First-principles data

* m-hafnia, F-Nb pair (F(O)–Nb(Hf)), charge +1, spin 1/2, on the O site with 3 Hf at a mean 2.08 Å, about C1 symmetry, nucleus: Nb with 6 O at 1.99 to 2.21 Å and 1 F at 2.22 Å, part of the defect and with the most spin: r²SCAN on HSE06 geometries (remark: transition-metal guests' couplings missed their lab check; much of the isotropic part may be the PAW potential's error; the PAW potential put a test molecule's isotropic part far off; the orbital term is left out, and may be large; in a test radical the isotropic part was over 25% off the all-electron value) A_iso(⁹³Nb) -300 MHz